First-principles data

Within HSE, Ag2CdGeS4 (I-4) is found to have a density of 4.714 g/cm³, a mean distance to the nearest neighbour of 2.355 Å, a lattice constant a of 5.813 Å, a lattice constant c of 11.03 Å and a mean distance from S to its 4 nearest neighbours of 2.483 Å. When Ag2CdGeS4 (orthorhombic) is measured, the density is 4.827 g/cm³ (calculated from X-ray cell).

Within GGA-PBEsol, a silicon dopant on a ruthenium site (SiRu) in tetragonal perovskite monostrontium ruthenate (I4/mcm) (1 in every 8 substituted) is found to have a density of states within about 0.4 eV of the Fermi level of 0.512 states/eV per atom, a spin polarisation near the Fermi level of -11.34 %, a net spin moment of the cell of 10.28 μB and a largest spin moment on one atom of 1.072 μB.

Within r²SCAN, the (110) face of Ag5Mg4Zr (P4/mmm) (t_film = 9.0 Å) (remark: doubtful) is found to have a density of states within about 0.2 eV of the Fermi level of 0.572 states/eV per atom.

A cobalt dopant on an iron site (CoFe) in Fe2O9RuSr3 (P-3m1) (1 in every 6 substituted) was studied in r²SCAN, where its density of states within about 0.4 eV of the Fermi level equals 0.166 states/eV per atom, its spin polarisation near the Fermi level equals 8.62 %, its net spin moment of the cell equals 30.97 μB and its largest spin moment on one atom equals 3.548 μB.